DFT results

DFT-HSE06 run on rutile SnO2 (P42/mnm), O-site vacancy paired with Sn-site Zn, charge +1, spin 1/2, about Cs symmetry, nucleus: Sn with 5 O at 1.95 to 2.04 Å, 3.93 Å from the atom with the most spin (remark: the isotropic part lacks core polarization) finished: isotropic ¹¹⁹Sn hyperfine coupling a = 10.7 MHz, axial ¹¹⁹Sn hyperfine coupling b (A∥ = a + 2b) = -0.29 MHz
transition-state theory on PBEsol with r2SCAN+rVV10's prefactor run on adsorbed Pd monomer at a type-B step (triangular microfacet) on Al(111) (remark: the same calculation in r2SCAN+rVV10 missed its lab check on barriers; the adatom is metastable, as it's lower once it enters or rearranges the surface; the prefactor is assumed, and may be tenfold off; only a scale, as the barrier is under 3 kT) finished: rate per path of descending the step by exchange (25 °C) = 5.7e+11 s⁻¹, rate per path of descending the step by exchange (100 °C) = 7.2e+11 s⁻¹, rate per path of descending the step by exchange (250 °C) = 9.4e+11 s⁻¹, rate per path of descending the step by exchange (400 °C) = 1.1e+12 s⁻¹